Computed values

Q: What does PBEsol give for MnIr3 (Cmcm) (+1% isotropic strain within the (001) plane)?
A: The density of electronic states g(E) within roughly 0.4 eV on either side of the Fermi level is 0.962 states/eV per atom, the maximum local spin moment is 2.114 μ_B, the strain energy is 5.264 meV/atom and the average in-plane normal stress (+ tensile, − compressive) is 6.180 GPa.

Q: What does PBE give for Lu2ScIn9 (P-3m1) ((11-20)-plane biaxial strain: -2.4%, cell clamped out of plane)?
A: The density of electronic states g(E) within roughly 0.4 eV on either side of the Fermi level is 0.426 states/eV per atom and the average in-plane normal stress (+ tensile, − compressive) is -3.459 GPa.

Task: estimate the PBE result for Co3NiSi8 (C2/m) (+1% isotropic strain within the (001) plane).
Answer: density of electronic states g(E) within roughly 0.4 eV on either side of the Fermi level 0.269 states/eV per atom, strain energy 1.922 meV/atom and average in-plane normal stress (+ tensile, − compressive) 2.377 GPa

Q: What does PW91 give for Ba3Ag2 (R-3)?
A: The density of electronic states g(E) within roughly 0.4 eV on either side of the Fermi level is 0.839 states/eV per atom.